DFT results

With r²SCAN, we obtain for Ag₂SI₄ [#87] an average volume per atom of 35 Å³/atom.
Calculations on ordered In₀.₂₅Ga₀.₅Al₀.₂₅P [#111] (ε_biax = -0.5% in the (001) plane) with r²SCAN yield a strain along the (001) plane normal of 0.454 %.
Calculations on BaPtCu [#187] with BLYP yield a formation energy from the elements of -0.7 eV/atom.
Calculations on PtNiSi [#216] with r²SCAN (remark: without LO-TO splitting) yield a highest-frequency Γ mode without LO–TO splitting of 370 cm^-1.